Computed values

According to DFT (r2SCAN), monoclinic ThHf₂O₆ (P2₁/c, #14) (remark: without LO-TO splitting) has a maximum zone-center phonon frequency (no LO-TO splitting) of 750 cm-1.

According to DFT (r2SCAN), triclinic ScSeS (P1̄, #2) (remark: without LO-TO splitting) has a maximum zone-center phonon frequency (no LO-TO splitting) of 302 cm-1.

At the DFT (r2SCAN) level, Sc2GaAlO6 (P21/c) (remark: without LO-TO splitting) shows a maximum zone-center phonon frequency (no LO-TO splitting) of 706 cm-1.

According to hybrid DFT (HSE06), triclinic Sr₂ScTaSi₂O₁₀ (P1̄, #2) (remark: without LO-TO splitting) has a maximum zone-center phonon frequency (no LO-TO splitting) of 985 cm-1.

At the hybrid DFT (HSE06) level, rhombohedral scandium aluminate (R3c, #161) (remark: without LO-TO splitting) shows a maximum zone-center phonon frequency (no LO-TO splitting) of 720 cm-1.

At the DFT (r2SCAN) level, monoclinic lanthanum oxyorthosilicate (P2₁/c, #14) (remark: without LO-TO splitting) shows a maximum zone-center phonon frequency (no LO-TO splitting) of 995 cm-1.

At the DFT (r2SCAN) level, orthorhombic GdSn₂₂SbO₄₈ (Cmm2, #35) (remark: without LO-TO splitting) shows a maximum zone-center phonon frequency (no LO-TO splitting) of 775 cm-1.

At the hybrid DFT (HSE06) level, Ho2MgGeO6 (Pmc21) (remark: without LO-TO splitting) shows a maximum zone-center phonon frequency (no LO-TO splitting) of 769 cm-1.